Simulation summary

amorphous InGaZnO4 of low density (5.24 g/cm³), Zn atom (neighbours O at 1.87 and 1.91 Å; nearest metal In at 2.91 Å; 1.84 Å from the defect) at an O vacancy holding one H (charge 0; as H on metal; the missing O was bonded to 1 In and 2 Zn; nearest metals Zn at 1.8 Å, In at 1.9 Å, Zn at 2.1 Å, Zn at 2.5 Å and Zn at 3.2 Å) by HSE06 on r2SCAN geometries (remark: a learned potential made the glass; this form is never the stable one in HSE06) -> l = 0 component of the spin population in the atom's PAW augmentation sphere 0.047 electrons, spin-up minus spin-down p occupancy of the atom's PAW sphere 0.047 electrons, d spin density integrated over the atom's PAW sphere 0.009 electrons
bare Ir(111), surface Ir atom (bonded to 9 Ir, and to S of the adsorbate; 0.1 Å above the adsorbate-free surface's top heavy atom) beside intact adsorbed H2S, coverage 0.98 per nm² by RPBE ΔSCF on r2SCAN+rVV10 geometries (remark: at best metastable, as a reacted form is lower) -> iridium 4f7/2 electron binding energy below the Fermi level after calibration against a single experimental peak 60.68 eV, Ir 4f7/2 CLS relative to the substrate component -0.13 eV
anatase TiO2 supercell of 8 formula units with 4 Ti replaced by In and 2 O vacancies, lowest-energy configuration found, relaxed to zero stress, space group C2/m by r2SCAN+rVV10 (remark: not checked against measurements; the anatase cell is partly reconstructed) -> shortest cell length 3.592 Å, intermediate lattice parameter 4.001 Å, maximum lattice parameter 10.727 Å, cell volume per formula unit 37.34 Å3, maximum displacement d_max from ideal sites 1.24 Å
pair of bare Co(0001) and, as its reference, amorphous HfO2 with 6.7 OH/nm², initial uptake of MoO2Cl2 with no inhibitor, at 10 Pa precursor by transition-state theory on optB88-vdW//r2SCAN+rVV10 (no better than guessing on published processes) (remark: r2SCAN+rVV10 missed its lab check on sticking probabilities; first steps on ideal surfaces, not a film's selectivity; one patch of a glass that a learned potential made; this approach missed its lab check on selectivity; uptake on Co(0001) may be too high) -> log10(R_Co(0001)/R_HfO2) for uptake at 250 °C 0.0, log10(R_Co(0001)/R_HfO2) for uptake at 400 °C 0.0
a free-standing (001) film of 10 cation layers cut from anatase (I41/amd) TiO2, bare by one-shot HSE06 on r2SCAN+rVV10 orbitals and geometries (remark: this method missed its lab check; the k-mesh can miss a band edge) -> ionization energy (IE) from the bulk VBM to the mean vacuum level of the two faces 7.92 eV
α-quartz SiO2 [P3221], Cu at an interstitial site (Cu_{i}), charge 0, spin 1/2, about C2 symmetry, nucleus: Cu with 2 O at 2.15 to 2.16 Å and 1 Si at 2.33 Å, part of the defect and with the most spin by HSE06 (remark: not checked against measurements; this charge is never the stable one; the sign means little, as η is near 1) -> CQ(⁶³Cu) 21.0 MHz, η 0.97
the gas-phase reaction CH3CH2CH3 → C2H5 + CH3 by ωB97M-V//PBE0-D3(BJ) -> 298 K enthalpy of reaction 373.0 kJ/mol
Ru(CH2CHCHCH)(PhEt) adsorbed on Ru(10-15), PhEt: ethylbenzene by rev-vdW-DF2 -> net adsorbate charge (Bader partitioning of the electron density) -0.64 e, ΔWF on adsorption, 1.69 nm² per adsorbate -1.00 eV, highest harmonic wavenumber of the adsorbate 3084 cm-1
alpha-Al2O3, Cl-on-O substitution (Cl_{O}) by r2SCAN -> net atomic charge of Cl from Bader analysis, defect charge state +1 -0.95 e
a shorted capacitor of wurtzite AlN (0001) between Ti-ended TiN(111) electrodes, 12 cation planes thick, rock-salt TiN strained to fit the film, abrupt single-domain model by PBEsol with a finer k-mesh on r2SCAN+rVV10 geometries (remark: the same calculation in r2SCAN+rVV10 missed its lab check; sensitive to spin; includes any change in the interface's bonding) -> change in electron Schottky barrier height on polarization reversal (P away from minus toward the electrode) -0.28 eV
AlCl3 on AlN(0001) where each top Al atom carries either OH (three in four) or H2O (one in four), undissociated, 1.00 molecules/nm² by rev-vdW-DF2//r2SCAN+rVV10 (remark: not checked against measurements; the slab has an unscreened polarization field; the surface is metastable, as it has a lower form; a bond of the surface opens) -> adsorption energy E_ads, with ½ E(Al2Cl6) as the adsorbate reference -1.96 eV
baddeleyite (ZrO2), O vacancy (V_{O}), charge +1, spin 1/2, on the O site with 3 Zr at a mean 2.09 Å, about C1 symmetry, nucleus: O with 4 Zr at 2.12 to 2.36 Å, 4.43 Å from the atom with the most spin by HSE06 -> ¹⁷O hyperfine coupling (Axx + Ayy + Azz)/3 -6.33 MHz, axial component of the ¹⁷O hyperfine tensor, (A∥ − A_iso)/2 -3.69 MHz, e²qQ/h for ¹⁷O -0.63 MHz, η 0.81, net unpaired spin inside the atomic Voronoi polyhedron 0.061 electrons, local s-channel spin population (PAW-sphere projection) 0.001 electrons
SiH2I2 adsorbed on Si-terminated tetragonal MoSi2(112) precovered with 12.1 O per nm², 1.24 nm² cell by optB88-vdW//rev-vdW-DF2 (remark: the same calculation in rev-vdW-DF2 missed its lab check on clean surfaces; the surface itself rearranges; the layer has a lower arrangement that the search missed; may include a further rebuilding of the surface) -> E_ads (negative if bound) -0.88 eV
near-interface Si dangling bond backed by three Si, Si2N2O on Si(001), 1.0 Å from interface 2 on the Si side by HSE06 (remark: one site in one model; this method failed its lab check) -> effective Hubbard correlation energy U of the defect at charge 0 0.95 eV
amorphous In-Ga-Zn oxide (In:Ga:Zn = 1:1:2), Zn atom (bonded to 3 O and 1 H; to 4 O without the defect; 1.71 Å from the defect) at an O vacancy holding one H (charge -1; as H on metal; the missing O was bonded to 1 Ga and 2 Zn; nearest metals Ga at 1.8 Å, Zn at 2.0 Å, Zn at 2.6 Å, Zn at 3.2 Å and Zn at 3.7 Å) by r2SCAN (remark: not checked against measurements; a learned potential made the glass; it may ionize in a larger cell; metals trap two of the electrons, and in HSE06 such forms are almost never as stable as charge +1; includes a lasting rearrangement of the glass; without the cell's charged background, about 0.2 eV higher per unit of positive charge; with the core hole its sign may differ) -> initial-state Zn 1s binding energy relative to the average for zinc in the defect-free film 0.60 eV, initial-state Zn 1s core-level shift (CLS) from the same atom's binding energy in the pristine structure 1.00 eV
polar Pca2₁ phase of ZrO2 with 6.25 cat.% La and 6.25 cat.% Ta, (001) film, 0% epitaxial strain, one Zr28La2Ta2O64 SQS supercell by r2SCAN (remark: not checked against measurements) -> εr^S (static, mean) 28.1, low-frequency dielectric constant along the growth direction at constant strain 30.4, mean optical dielectric constant 5.05, static dielectric constant along the long a axis at fixed strain 23.2, ε22(0), electronic plus ionic, at fixed strain 30.8, static relative permittivity εr along the polar c-axis at constant strain 30.4